Calculations on triclinic AuCaF<sub>5</sub> (P-1, triclinic) with HSE06 yield a calculated minimum vertical gap between the valence and conduction bands of 4.71 eV, a calculated E<sub>gap</sub> with SO coupling of 4.58 eV and a calculated lowest direct energy gap with spin–orbit effects of 4.70 eV. Calculations on InCr2F6 (C2) with HSE06 yield a calculated minimum vertical gap between the valence and conduction bands of 3.19 eV. With r2SCAN+rVV10, we obtain for C5H5O4Cl (P-1) a calculated minimum vertical gap between the valence and conduction bands of 3.81 eV. With HSE06, we obtain for RbCuBr3 (I4/mmm) a calculated minimum vertical gap between the valence and conduction bands of 0.20 eV, a calculated E<sub>gap</sub> with SO coupling of 0.09 eV and a calculated lowest direct energy gap with spin–orbit effects of 0.21 eV. Calculations on cubic TaInRa<sub>2</sub>O<sub>6</sub> (Fm-3m, cubic) with HSE06 yield a calculated minimum vertical gap between the valence and conduction bands of 5.67 eV, a calculated E<sub>gap</sub> with SO coupling of 5.60 eV and a calculated lowest direct energy gap with spin–orbit effects of 5.65 eV. Calculations on the cesium neptunium tungsten oxide CsNpWO6 (Imma) with HSE06 yield a calculated minimum vertical gap between the valence and conduction bands of 2.21 eV. Calculations on triclinic YPSe<sub>3</sub>S (P-1, triclinic) with HSE06 yield a calculated minimum vertical gap between the valence and conduction bands of 2.18 eV and a calculated E<sub>gap</sub> with SO coupling of 2.09 eV. Calculations on CsGdZnO3 (Cmcm) with HSE06 yield a calculated minimum vertical gap between the valence and conduction bands of 4.52 eV. Calculations on rhombohedral K<sub>2</sub>PdO<sub>6</sub>H<sub>6</sub> (R-3, rhombohedral) with r2SCAN yield a calculated minimum vertical gap between the valence and conduction bands of 2.30 eV. Calculations on monoclinic HgPb<sub>2</sub>O<sub>2</sub>I<sub>2</sub> (C2/m, monoclinic) with HSE06 yield a calculated minimum vertical gap between the valence and conduction bands of 2.86 eV, a calculated E<sub>gap</sub> with SO coupling of 2.30 eV and a calculated lowest direct energy gap with spin–orbit effects of 2.59 eV. Calculations on Na2MgRhF8 (Cmmm) with r2SCAN yield a calculated minimum vertical gap between the valence and conduction bands of 0.43 eV. Calculations on cubic Zn<sub>2</sub>Hg<sub>2</sub>OF<sub>6</sub> (Fd-3m, cubic) with HSE06 yield a calculated minimum vertical gap between the valence and conduction bands of 2.57 eV, a calculated E<sub>gap</sub> with SO coupling of 2.34 eV and a calculated lowest direct energy gap with spin–orbit effects of 2.34 eV. With HSE06, we obtain for K3VF6 (C2/m) a calculated minimum vertical gap between the valence and conduction bands of 3.70 eV. With r2SCAN+rVV10, we obtain for tetragonal PaCs<sub>2</sub>TeI<sub>5</sub> (I4mm, tetragonal) a calculated minimum vertical gap between the valence and conduction bands of 1.14 eV and a calculated E<sub>gap</sub> with SO coupling of 0.84 eV. Calculations on monoclinic C<sub>11</sub>H<sub>15</sub>FN<sub>2</sub>O<sub>5</sub> (C2, monoclinic) with HSE06 yield a calculated minimum vertical gap between the valence and conduction bands of 4.34 eV and a calculated E<sub>gap</sub> with SO coupling of 4.32 eV. Calculations on orthorhombic TaKB<sub>2</sub>O<sub>6</sub> (Pmn2<sub>1</sub>, orthorhombic) with GW (G0W0@r2SCAN) yield a calculated minimum vertical gap between the valence and conduction bands of 6.72 eV, a quasiparticle renormalization factor Z at the VBM of 0.77, a quasiparticle weight at the conduction band minimum of 0.82, a calculated E<sub>gap</sub> with SO coupling of 6.31 eV and a calculated lowest direct energy gap with spin–orbit effects of 6.66 eV. With HSE06, we obtain for Sn2VBr6 (P21/c) a calculated minimum vertical gap between the valence and conduction bands of 2.62 eV and a calculated E<sub>gap</sub> with SO coupling of 2.52 eV. Calculations on orthorhombic ZnCeCsS<sub>3</sub> (Cmcm, orthorhombic) with r2SCAN+rVV10 yield a calculated minimum vertical gap between the valence and conduction bands of 1.03 eV. Calculations on K2ZrSe2S (C2/c) with HSE06 yield a calculated minimum vertical gap between the valence and conduction bands of 2.46 eV and a calculated E<sub>gap</sub> with SO coupling of 2.35 eV. With r2SCAN+rVV10, we obtain for monoclinic LaTlSiSe<sub>4</sub> (P2<sub>1</sub>/m, monoclinic) a calculated minimum vertical gap between the valence and conduction bands of 2.20 eV and a calculated E<sub>gap</sub> with SO coupling of 2.07 eV. With HSE06, we obtain for At2 H1 La1 (P63/mmc) a calculated minimum vertical gap between the valence and conduction bands of 3.55 eV, a calculated E<sub>gap</sub> with SO coupling of 2.80 eV and a calculated lowest direct energy gap with spin–orbit effects of 2.82 eV. Calculations on triclinic C<sub>24</sub>H<sub>36</sub>F<sub>3</sub>NO<sub>2</sub> (P1, triclinic) with HSE06 yield a calculated minimum vertical gap between the valence and conduction bands of 5.38 eV and a calculated E<sub>gap</sub> with SO coupling of 5.34 eV. Calculations on triclinic NbAg<sub>2</sub>CsBr<sub>8</sub> (P-1, triclinic) with HSE06 yield a calculated minimum vertical gap between the valence and conduction bands of 0.77 eV, a calculated E<sub>gap</sub> with SO coupling of 0.76 eV and a calculated lowest direct energy gap with spin–orbit effects of 0.76 eV. Calculations on monoclinic PuAcN<sub>3</sub> (C2/m, monoclinic) with HSE06 yield a calculated minimum vertical gap between the valence and conduction bands of 1.73 eV. Calculations on triclinic C<sub>10</sub>H<sub>16</sub>N<sub>6</sub>O<sub>4</sub>S (P-1, triclinic) with HSE06 yield a calculated minimum vertical gap between the valence and conduction bands of 4.98 eV and a calculated E<sub>gap</sub> with SO coupling of 4.97 eV. With HSE06, we obtain for monoclinic Cu<sub>2</sub>PuO<sub>10</sub>P<sub>2</sub> (C2/m, monoclinic) a calculated minimum vertical gap between the valence and conduction bands of 3.36 eV. With HSE06, we obtain for Rb4Pd3Br10 (I4/mmm) a calculated minimum vertical gap between the valence and conduction bands of 1.21 eV. Calculations on monoclinic VScLa<sub>2</sub>O<sub>6</sub> (P2<sub>1</sub>/c, monoclinic) with HSE06 yield a calculated minimum vertical gap between the valence and conduction bands of 2.96 eV. Calculations on Sr2CeThAs4 (P2/m) with HSE06 yield a calculated minimum vertical gap between the valence and conduction bands of 0.91 eV, a calculated E<sub>gap</sub> with SO coupling of 0.80 eV and a calculated lowest direct energy gap with spin–orbit effects of 0.82 eV. With HSE06, we obtain for C20H24N2 (P-1) a calculated minimum vertical gap between the valence and conduction bands of 3.57 eV and a calculated E<sub>gap</sub> with SO coupling of 3.58 eV. With HSE06, we obtain for Ge2P2S6 (Pc) a calculated minimum vertical gap between the valence and conduction bands of 2.95 eV and a calculated E<sub>gap</sub> with SO coupling of 2.88 eV. Calculations on LiBiNpS4 (Imma) with HSE06 yield a calculated minimum vertical gap between the valence and conduction bands of 1.78 eV.